r2SCAN+rVV10 with HSE06 band edges gives Fm-3m NaBr(100) on I-42d MgSiAs2(110), fit 3 a VBO (NaBr − MgSiAs2) of -2.33 eV and a CBO (NaBr − MgSiAs2) of 1.25 eV.
r2SCAN+rVV10 with HSE06 band edges gives CaZrO3(010) (Pnma) on a PbTiO3(100) (Pm-3m) substrate a VBO (CaZrO3 − PbTiO3) of -1.07 eV and a CBO (CaZrO3 − PbTiO3) of 1.86 eV.
HSE06 + SOC predicts that the InGaAs (In content 12.5%)/In0.0625Al0.4375Ga0.5As0.375P0.625 heterojunction on In0.125Ga0.875As(001) has a CBO (In0.0625Al0.4375Ga0.5As0.375P0.625 − In0.125Ga0.875As) of 0.319 eV, a VBO (In0.125Ga0.875As − In0.0625Al0.4375Ga0.5As0.375P0.625) of 0.395 eV, a calculated band gap E_g of In0.125Ga0.875As of 1.05 eV and a calculated band gap E_g of In0.0625Al0.4375Ga0.5As0.375P0.625 of 1.77 eV.
r2SCAN gives calcium tetrafluoroborate in P4/nnc a mass per unit volume of 2.37 g/cm^3, a decomposition energy ΔE_d (compound minus competing phases) of 10 meV/atom and a crystal binding energy relative to isolated atoms of 5.40 eV per atom.
r2SCAN+rVV10 gives Nb(110) on Nb2C(0001) (anti-CdI2 structure) an interface separation energy of 5.07 J m⁻², a work of adhesion (capped at twice the metal surface energy) of 4.96 J m⁻², a contact angle θ of 0 deg and an interfacial distance of 2.45 Å.
r2SCAN predicts that D03 Fe3Ga in Fm-3m has a magnetic moment of 1.92 μ_B/atom.
r2SCAN+rVV10 with HSE06 band edges gives BaCl2(001) (Pnma) on a BaZnOS(011) (Cmcm) substrate a VBO (BaCl2 − BaZnOS) of -2.09 eV and a CBO (BaCl2 − BaZnOS) of 0.781 eV.
r2SCAN+rVV10 with HSE06 band edges predicts that Pnma SnS(100) on Pmc21 ScAlN2(100) [wurtzite (11-20)] has a VBO (SnS − ScAlN2) of 1.11 eV and a CBO (SnS − ScAlN2) of -1.87 eV.
r2SCAN+rVV10 with HSE06 band edges predicts that BaSnF6(01-12) (R-3) on a BaSnO3(110) (Pm-3m) substrate has a VBO (BaSnF6 − BaSnO3) of -3.83 eV and a CBO (BaSnF6 − BaSnO3) of 1.33 eV.
r2SCAN+rVV10 predicts that HgTh6Te5 in P4/mmm (no spin) has a formation energy per atom of -1.09 eV per atom.
r2SCAN+rVV10 predicts that CoGa3(001) (P42/mnm) on top of ZnTe(100) (F-43m) has a shortest interatomic distance across the interface of 2.37 Å and an interface dipole (ID) of -1.16 eV.
r2SCAN+rVV10 predicts that P-6m2 WC(10-11) on P63/mmc PtSb(10-10) has a work of separation per unit area of 2.15 J m⁻², a shortest interatomic distance across the interface of 2.26 Å and a ΔΦ (WC relative to PtSb) of -0.409 eV.
r2SCAN+rVV10 gives Ca(110) (Fm-3m) on top of Hf(10-11) (P63/mmc) a work of separation per unit area of 1.82 J m⁻², a shortest interatomic distance across the interface of 3.16 Å and a ΔΦ (Ca relative to Hf) of -1.10 eV.
r2SCAN+rVV10 gives WTe2(001) (Pmn21) on top of MgO(100) (Fm-3m) a shortest interatomic distance across the interface of 3.16 Å and an interface dipole (ID) of 0.0899 eV.
PBEsol predicts that ErOs in Pm-3m has a mass per unit volume of 16.08 g/cm^3, a decomposition energy ΔE_d (compound minus competing phases) of 242 meV/atom and a DOS(E_F) of 1.20 per eV per atom.
r2SCAN+rVV10 predicts that K(100) (Im-3m) on top of ThP(100) (Fm-3m) has a work of separation per unit area of 0.390 J m⁻², a shortest interatomic distance across the interface of 3.22 Å and a ΔΦ (K relative to ThP) of -0.657 eV.